First-principles data

amorphous InGaZnO4 of low density (5.24 g/cm³), Ga atom (with a share of the trapped electrons; neighbours O at 1.85, 1.91 and 1.93 Å; nearest metal In at 2.60 Å; 2.54 Å from the defect) at interstitial H (charge -1; as a hydroxyl; nearest metals Ga at 2.5 Å, In at 2.6 Å, In at 2.8 Å, In at 2.8 Å and In at 3.1 Å) / HSE06 ΔSCF on r²SCAN geometries (remark: not checked against measurements; a learned potential made the glass; metals trap two of the electrons, and in HSE06 such forms are almost never as stable as charge +1; without the cell's charged background, about 0.2 eV higher per unit of positive charge) / EB(Ga 2p) − ⟨EB(Ga 2p, defect-free film)⟩ -0.16 eV
β-Ga2O3 (C2/m), Au atom occupying a Ga lattice site, charge +2, on the Ga site with 6 O at 1.94 to 2.07 Å, atom: Ga with 6 O at 1.90 to 2.17 Å, 3.2 Å from the defect / PBEsol ΔSCF on r²SCAN geometries (remark: such values missed their lab check, which had only other elements) / gallium 2p core-electron binding energy minus its value at the same site in the defect-free lattice 0.78 eV / ΔEB(Ga 2p) relative to the perfect-crystal Ga site average 0.71 eV